First-principles data

At the optB88-vdW//rev-vdW-DF2 level, the conversion of adsorbed CH3C(O)2CHC(CH)O and adsorbed oxygen into adsorbed CH3C(O)2CHC(C)O and adsorbed OH on Rh(100) (remark: not checked against measurements) shows a reaction energy (each species adsorbed separately) of -0.02 eV.
At the rev-vdW-DF2 level, the band of the skeletal bend at CH bonded to two C and Hf (mixed with the bend of CH bonded to two C and Hf; skeletal bend at Hf bonded to 10 C, Cl and O; the higher in wavenumber of 2 such; 4 modes per cell) at the reacting site after the step O-H* + HfCp2Cl2 → O-Hf(C5H5)2Cl* + HCl on hydroxylated (101) face of α-cristobalite SiO2 with 4.9 OH nm⁻² present as single silanols (1.6 nm² cell) (remark: not checked against measurements; the product may have lower forms) shows an infrared intensity (per cell, field normal to the surface) of 1.0 km/mol.
According to r²SCAN, an O atom (neighbours Zn at 1.94 Å (which has 4 O), Zn at 1.97 Å (2 O), Ga at 1.97 Å (4 O), In at 2.15 Å (5 O); 3.28 Å from the defect) at an O vacancy holding one H (charge 0; as H on metal; the missing O was bonded to 1 In and 2 Zn; nearest metals Zn at 1.5 Å, Zn at 2.2 Å, In at 2.3 Å, Ga at 3.0 Å and Zn at 3.4 Å) in amorphous InGaZnO4 of low density (5.53 g/cm³) (remark: a learned potential made the glass; it may ionize in a larger cell; this form is never the stable one in HSE06) has a net s spin on the atom (in its PAW sphere) of 0.004 electrons and a net p spin on the atom (in its PAW sphere) of 0.033 electrons.
According to PBEsol on r²SCAN geometries, Fe diffusing by the vacancy mechanism in cubic HfN [#225] (on Hf's site, paired with a vacancy of Hf) (remark: not checked against measurements; activation energies built on it missed their lab check) has a migration barrier (in all three dimensions) of 3.13 eV and a top of the highest hop in which the guest moves (above the lowest guest-vacancy pair) of 3.13 eV.
At the r²SCAN level, interstitial Fe in wurtzite GaN [P63mc] (net spin 5 μB at charge +3 and 4 μB at charge +2) (remark: one charge would lose its carrier to a band; such energies were too low in their lab check) shows a vertical emission energy if radiative (electron capture at charge +3) of 1.96 eV and a vertical photoionization energy (hole release from charge +3) of 0.40 eV.
At the BEEF-vdW on rev-vdW-DF2 geometries level, an ordered monolayer of the aminosilane C8H21NSi (O-H* + R-SiMe2(NMe2) → O-SiMe2R* + HNMe2, R = butyl) on 4H-SiC(0001), with one OH on each top Si atom (3.05 molecules per nm², 1 per cell) (remark: not checked against measurements; on the hexagonally stacked one of this polytype's two terraces; the reference surface relaxed to a lower form) shows a reaction energy per molecule (from the uncoated surface and the gas, negative if favourable) of -0.09 eV.
At the DD-PBE0 on HSE06 geometries level, N on O's site next to interstitial H in HfO2 [Pca21] (charge +1, spin 1/2, on the O site with 3 Hf at a mean 2.10 Å, about C1 symmetry, nucleus: Hf with 6 O at 2.02 to 2.21 Å and 1 N at 2.49 Å, 2.49 Å from the atom with the most spin) (remark: this charge is never the stable one; the electron may be partly the host's own) shows a net spin on the atom (in its Voronoi cell) of 0.024 electrons.
According to GGA-PBEsol, the band of the O-H stretch of OH bonded to two Al (the higher in wavenumber of 2 such; 3 modes per cell) at the reacting site before the step O-H* + SiPh(OMe)3 → O-SiPh(OMe)2* + MeOH on hydroxyl-terminated α-Al2O3(0001) (15.3 μ-OH/nm²) (1.4 nm² cell) has a mean length of the stretching bonds of 0.968 Å.
According to HSE06 ΔSCF on r²SCAN+rVV10 geometries, a Cl atom (bonded to Si of the surface) of reacted HCl (split into Cl (on Si) and H (on Si)) on (2×2) adatom and rest-atom reconstruction of bare Si(111) (coverage 0.65 per nm²) (remark: not checked against measurements; the real surface's full reconstruction is left out; other products may be lower) has a core-level Cl 2p3/2 binding-energy shift (relative to Cl bonded to H in gaseous HCl) of -3.68 eV.
According to HSE06, La on Hf's site near the interface of monoclinic HfO2(001) on amorphous SiO2 (0.9 Å into the monoclinic HfO2 from interface 2, at a site bonded to 7 O) (remark: one site in one model; this method missed its lab check) has an isotropic O-17 hyperfine coupling of the atom with the most spin (charge state 0) of -44.9 MHz.
According to RPBE//rev-vdW-DF2, SiH2CH3 on the Si-terminated tetragonal WSi2(112) surface at an initial W coverage of 18.5 atoms/nm² (1.24 nm² cell) (remark: the same calculation in rev-vdW-DF2 missed its lab check on clean surfaces; an adsorbed state may be short-lived; the layer is metastable) has a formation energy (against CH4(g), SiH4(g) and H2(g)) of -2.11 eV.
At the r²SCAN level, Cl substituting for O complexed with Y substituting for Zr in monoclinic ZrO2 [#14] (charge 0, on the O site with 3 Zr at 2.05 to 2.16 Å) (remark: such values missed their lab check) shows an initial-state O 1s binding-energy shift from the perfect crystal (mean over 2 atoms 3.5 Å from the defect's centre) of -0.06 eV, an initial-state O 1s binding-energy shift from the perfect crystal (one atom 3.6 Å from the defect's centre) of 0.18 eV, an initial-state O 1s binding-energy shift from the perfect crystal (one atom 3.9 Å from the defect's centre, the lower in value of 2 sorts there) of -0.15 eV, an initial-state O 1s binding-energy shift from the perfect crystal (one atom 3.9 Å from the defect's centre, the higher in value of 2 sorts there) of 0.04 eV, an initial-state O 1s binding-energy shift from the perfect crystal (one atom 4.7 Å from the defect's centre) of 0.17 eV and an initial-state O 1s binding-energy shift from the perfect crystal (one atom 4.9 Å from the defect's centre) of 0.39 eV.
According to rev-vdW-DF2, the RhF4 adsorbate on the RhAl(110) slab with mixed Al–Rh termination and a pre-existing C adlayer of 7.9 atoms/nm² (1.01 nm² cell) (remark: this method missed its lab check on clean surfaces; the surface itself rearranges; the layer rearranges into a lower form than its reference; the layer has a lower arrangement that the search missed; may include a further rebuilding of the surface; the layer is metastable) has an adsorption energy (negative if bound) of -8.99 eV and a change in adsorption energy from the clean surface (positive if weaker) of -2.44 eV.
At the RPBE level, hexagonal TaN [#189] (ε-phase structure, in shear on (01-10) along [0001], other stresses relaxed) (remark: not checked against measurements; in r2SCAN an instability sets in before the peak) shows an engineering shear strain at the peak stress of 24.5 %.
According to r²SCAN, a Ga atom (bonded to 4 O; 3.99 Å from the defect) at an O vacancy holding two H (charge 0; as two H on metals; the missing O was bonded to 2 Ga and 1 Zn; nearest metals Ga at 1.8 Å, Ga at 2.1 Å, Zn at 2.1 Å, Ga at 3.5 Å and Zn at 3.7 Å) in amorphous Ga-Zn-O with Ga:Zn = 1:1 (remark: not checked against measurements; a learned potential made the glass; with the core hole its sign may differ) has an initial-state Ga 1s binding-energy shift (relative to its element's mean in the defect-free film) of 0.10 eV and an initial-state Ga 1s binding-energy shift (relative to the same atom without the defect) of 0.05 eV.
According to rev-vdW-DF2, dissociation of adsorbed cyclo[C(CH3)(SiI)CHCHCHCH] into adsorbed MeCp and adsorbed SiI on Si-terminated HfSi(210), with axes b < c < a has a C-Si distance in the transition state (breaking bond) of 2.89 Å, a magnitude of the transition state's imaginary frequency (rigid slab) of 52 cm-1, a net Bader charge on the adsorbate in the transition state of -0.83 e and a zero-point correction to the forward barrier of -0.02 eV.